{"compound": "ordered Ga0.875Al0.125As", "space_group": "F-43m, cubic", "system": "silver-on-gallium substitution (AgGa), ordered alloy, Wyckoff 24g, coordinated by 4 As at an average distance of 2.46 Å, most favourable growth limit, chemical potentials relative to the elemental phases of 0 eV (Ag) and -0.9 eV (Ga)", "method": "r2SCAN with HSE06 band edges", "remark": "not checked against measurements", "formation energy with Fermi level at valence band top (charge 0) [eV]": 2.02, "formation energy with Fermi level at valence band top (charge -1) [eV]": 2.26, "formation energy with Fermi level at valence band top (charge -2) [eV]": 2.92, "formation energy with Fermi level in mid gap [eV]": 1.44}
{"compound": "thermal-mode ALD Ni on Ni(111) (precursor: Ni(CO)4, co-reactant: O2)", "system": "doses: 10 Pa for 2 s then 100 Pa for 10 s, with 5 s purges", "method": "a mean-field microkinetic model on rev-vdW-DF2 (worse than guessing on published processes)", "remark": "this model missed its lab check; the growth of metal is probably false, as such processes give oxides; may miss an oxide, with no Hubbard U; the model has no sink for the precursor's carbon, so any that stays limits growth; saturation is unsure, as dense layers rebuild the surface; unlimited, CVD-like growth from an endless supply of gas, with solid C favoured", "net Ni growth per cycle (300 °C) [atoms/nm²]": 120000, "net Ni growth per cycle (400 °C) [atoms/nm²]": 160000}